Simulation summary

Formula, Case, Method, Remark, Result
amorphous InGaZnO4, "O atom (bonded to 2 In, 1 Ga and 1 Zn; 3.03 Å from the defect) at interstitial H (charge -1; as a hydroxyl; nearest metals Ga at 2.2 Å, Zn at 2.3 Å, Ga at 2.7 Å, Ga at 2.7 Å and In at 3.0 Å)", LAK on r²SCAN geometries, "such values missed their lab check; a learned potential made the glass; metals trap two of the electrons, and in HSE06 such forms are almost never as stable as charge +1", quadrupole coupling C_Q of ¹⁷O 1.71 MHz
amorphous In-Zn oxide (In:Zn = 5:1), "O atom (bonded to 3 In and 1 Zn; 2.75 Å from the defect) at interstitial H (charge -1; as H on metal; nearest metals In at 1.9 Å, In at 1.9 Å, In at 2.1 Å, In at 3.0 Å and In at 3.2 Å)", r2SCAN, such values missed their lab check; a learned potential made the glass; usually not the lowest form at this charge, quadrupole coupling C_Q of ¹⁷O 2.67 MHz; field-gradient asymmetry η 0.73
"amorphous mixed oxide of indium, gallium and zinc in the atomic proportions 4:1:1", "O atom (bonded to 3 In and 1 Zn at 2.01 to 2.27 Å), pristine, quenched model 3", r²SCAN with semicore states, such values missed their lab check; a learned potential made the glass, quadrupole coupling C_Q of ¹⁷O 2.77 MHz
amorphous In-Ga-Zn oxide (In:Ga:Zn = 4:2:3), "O atom (bonded to 3 In and 1 Ga; 3.83 Å from the defect) at an O vacancy holding two H (charge +2; as one H on metal and a hydroxyl; the missing O was bonded to 4 In; nearest metals In at 2.1 Å, In at 2.3 Å, In at 2.6 Å, In at 2.6 Å and In at 3.3 Å)", r2SCAN, such values missed their lab check; a learned potential made the glass, quadrupole coupling C_Q of ¹⁷O -2.43 MHz; field-gradient asymmetry η 0.82
"amorphous mixed oxide of indium, gallium and zinc in the atomic proportions 5:1:3", "O atom (bonded to 2 Ga and 1 Zn; 2.69 Å from the defect) at interstitial H (charge -1; as H on metal; nearest metals In at 1.8 Å, Ga at 2.0 Å, Ga at 2.6 Å, Zn at 2.8 Å and In at 3.4 Å)", r2SCAN, such values missed their lab check; a learned potential made the glass; usually not the lowest form at this charge, quadrupole coupling C_Q of ¹⁷O 4.66 MHz; field-gradient asymmetry η 0.37
"amorphous mixed oxide of indium, gallium and zinc in the atomic proportions 2:1:2", "O atom (bonded to 2 In and 1 Ga; 3.15 Å from the defect) at an O vacancy (charge +2; the missing O was bonded to 2 In, 1 Ga and 1 Zn; nearest metals Zn at 2.0 Å, Ga at 2.4 Å, In at 2.4 Å, In at 2.4 Å and Zn at 3.2 Å)", LAK on r²SCAN geometries, such values missed their lab check; a learned potential made the glass; includes a lasting rearrangement of the glass, quadrupole coupling C_Q of ¹⁷O 4.94 MHz
"amorphous mixed oxide of indium, gallium and zinc in the atomic proportions 3:2:1", "O atom (bonded to 2 In and 1 Ga; 3.40 Å from the defect) at an O vacancy (charge +2; the missing O was bonded to 2 In and 1 Ga; nearest metals In at 2.0 Å, In at 2.4 Å, Ga at 2.6 Å, Ga at 3.0 Å and Ga at 3.4 Å)", HSE06 on r²SCAN geometries, such values missed their lab check; a learned potential made the glass, quadrupole coupling C_Q of ¹⁷O 6.00 MHz
amorphous In-Ga oxide (In:Ga = 2:1), "O atom (bonded to 3 In and 1 Ga; 2.15 Å from the defect) at an O vacancy (charge 0; the missing O was bonded to 1 In and 2 Ga; nearest metals In at 1.7 Å, Ga at 1.8 Å, Ga at 2.5 Å, Ga at 3.3 Å and In at 3.4 Å)", LAK on r²SCAN geometries, "such values missed their lab check; a learned potential made the glass; includes a lasting rearrangement of the glass; the sign means little, as η is near 1", quadrupole coupling C_Q of ¹⁷O -2.63 MHz
a-Ga-Zn-O (cation ratio Ga:Zn = 5:1), "O atom (bonded to 3 Ga; 1.99 Å from the defect) at interstitial H (charge -1; as a hydroxyl; nearest metals Ga at 2.3 Å, Ga at 2.4 Å, Ga at 2.4 Å, Ga at 2.9 Å and Ga at 3.0 Å)", LAK on r²SCAN geometries, "such values missed their lab check; a learned potential made the glass; metals trap two of the electrons, and in HSE06 such forms are almost never as stable as charge +1", quadrupole coupling C_Q of ¹⁷O 5.06 MHz
"amorphous mixed oxide of indium, gallium and zinc in the atomic proportions 2:1:1", "O atom (bonded to 2 In, 1 Ga and 1 Zn at 1.91 to 2.16 Å), pristine, quenched model 4", HSE06 on r²SCAN geometries, such values missed their lab check; a learned potential made the glass, quadrupole coupling C_Q of ¹⁷O 0.43 MHz
"amorphous mixed oxide of indium, gallium and zinc in the atomic proportions 1:1:4", "O atom (bonded to 1 In, 1 Ga and 2 Zn; 2.85 Å from the defect) (the lower in coupling of 2 such) at an O vacancy (charge 0; the missing O was bonded to 1 Ga and 2 Zn; nearest metals Ga at 1.5 Å, Zn at 1.7 Å, Zn at 1.7 Å, Zn at 3.4 Å and Zn at 3.4 Å)", r2SCAN, such values missed their lab check; a learned potential made the glass, quadrupole coupling C_Q of ¹⁷O 1.64 MHz; field-gradient asymmetry η 0.61
amorphous In-Ga-Zn oxide (In:Ga:Zn = 1:3:2), "O atom (bonded to 3 Ga; 3.72 Å from the defect) at an O vacancy holding two H (charge +2; as one H on metal and a hydroxyl; the missing O was bonded to 2 Ga and 1 Zn; nearest metals Ga at 1.7 Å, Zn at 1.9 Å, Ga at 2.5 Å, Ga at 3.1 Å and In at 3.5 Å)", r2SCAN, such values missed their lab check; a learned potential made the glass, quadrupole coupling C_Q of ¹⁷O 6.53 MHz; field-gradient asymmetry η 0.58
Ga2O3 in the amorphous state, "O atom (bonded to 3 Ga; 3.17 Å from the defect) at interstitial H (charge -1; as a hydroxyl; nearest metals Ga at 2.5 Å, Ga at 2.5 Å, Ga at 2.6 Å, Ga at 2.7 Å and Ga at 2.7 Å)", HSE06 on r²SCAN geometries, "such values missed their lab check; a learned potential made the glass; metals trap two of the electrons, and in HSE06 such forms are almost never as stable as charge +1; includes a lasting rearrangement of the glass", quadrupole coupling C_Q of ¹⁷O 5.91 MHz
a-In-Ga-O (cation ratio In:Ga = 1:2), "O atom (bonded to 1 In and 2 Ga; 3.76 Å from the defect) at interstitial H (charge +1; as a hydroxyl; nearest metals Ga at 2.3 Å, In at 2.5 Å, In at 2.5 Å, Ga at 2.7 Å and Ga at 2.9 Å)", r2SCAN, such values missed their lab check; a learned potential made the glass, quadrupole coupling C_Q of ¹⁷O 6.59 MHz; field-gradient asymmetry η 0.26
amorphous In-Ga-Zn oxide (In:Ga:Zn = 2:2:1), "O atom (bonded to 1 In, 2 Ga and 1 Zn; to 2 In and 2 Ga without the defect; 3.26 Å from the defect) at interstitial H (charge -1; as a hydroxyl; nearest metals Zn at 2.5 Å, In at 2.6 Å, In at 2.6 Å, Zn at 2.9 Å and Ga at 3.0 Å)", LAK on r²SCAN geometries, "such values missed their lab check; a learned potential made the glass; metals trap two of the electrons, and in HSE06 such forms are almost never as stable as charge +1; includes a lasting rearrangement of the glass", quadrupole coupling C_Q of ¹⁷O -2.95 MHz
"amorphous mixed oxide of indium, gallium and zinc in the atomic proportions 1:2:1", "O atom (bonded to 2 In and 2 Ga; 2.61 Å from the defect) at an O vacancy holding one H (charge +1; as H on metal; the missing O was bonded to 3 In and 1 Ga; nearest metals In at 1.9 Å, In at 2.5 Å, In at 2.6 Å, Ga at 2.7 Å and Zn at 3.0 Å)", LAK on r²SCAN geometries, such values missed their lab check; a learned potential made the glass; includes a lasting rearrangement of the glass, quadrupole coupling C_Q of ¹⁷O -1.02 MHz
a-Ga-Zn-O (cation ratio Ga:Zn = 1:5), "O atom (bonded to 1 Ga and 3 Zn; 3.43 Å from the defect) at interstitial H (charge +1; as a hydroxyl; nearest metals Ga at 2.3 Å, Zn at 2.6 Å, Ga at 2.7 Å, Zn at 2.9 Å and Zn at 3.1 Å)", r2SCAN, such values missed their lab check; a learned potential made the glass, quadrupole coupling C_Q of ¹⁷O -2.53 MHz; field-gradient asymmetry η 0.42
"amorphous mixed oxide of indium, gallium and zinc in the atomic proportions 3:1:1", "O atom (bonded to 3 In; 3.08 Å from the defect) at an O vacancy (charge +2; the missing O was bonded to 3 In; nearest metals In at 2.1 Å, In at 2.2 Å, In at 2.3 Å, In at 3.2 Å and In at 3.3 Å)", HSE06 on r²SCAN geometries, such values missed their lab check; a learned potential made the glass, quadrupole coupling C_Q of ¹⁷O 6.42 MHz
In2O3 in the amorphous state, "O atom (bonded to 4 In at 2.13 to 2.22 Å), pristine, quenched model 2", r²SCAN with semicore states, such values missed their lab check; a learned potential made the glass, quadrupole coupling C_Q of ¹⁷O 1.21 MHz
"amorphous mixed oxide of indium, gallium and zinc in the atomic proportions 1:1:2", "O atom (bonded to 1 Ga and 2 Zn at 1.83 to 1.94 Å), pristine, quenched model 4", HSE06 on r²SCAN geometries, such values missed their lab check; a learned potential made the glass, quadrupole coupling C_Q of ¹⁷O 5.09 MHz
amorphous In-Ga-Zn oxide (In:Ga:Zn = 2:3:1), "O atom (bonded to 2 In and 1 Ga; 3.61 Å from the defect) at interstitial H (charge +1; as a hydroxyl; nearest metals Ga at 2.4 Å, Ga at 2.7 Å, In at 2.7 Å, Zn at 2.8 Å and Ga at 2.9 Å)", r2SCAN, such values missed their lab check; a learned potential made the glass, quadrupole coupling C_Q of ¹⁷O 4.71 MHz; field-gradient asymmetry η 0.37
a-In-Ga-O (cation ratio In:Ga = 1:1), "O atom (bonded to 2 In and 1 Ga at 1.90 to 2.10 Å), pristine, quenched model 1", LAK on r²SCAN geometries, such values missed their lab check; a learned potential made the glass, quadrupole coupling C_Q of ¹⁷O 4.97 MHz
"amorphous mixed oxide of indium, gallium and zinc in the atomic proportions 3:1:2", "O atom (bonded to 2 In and 1 Ga; 2.96 Å from the defect) at an O vacancy holding two H (charge +2; as one H on metal and a hydroxyl; the missing O was bonded to 4 In; nearest metals In at 2.0 Å, In at 2.2 Å, In at 2.3 Å, In at 2.5 Å and Ga at 3.5 Å)", HSE06 on r²SCAN geometries, such values missed their lab check; a learned potential made the glass; includes a lasting rearrangement of the glass, quadrupole coupling C_Q of ¹⁷O 4.86 MHz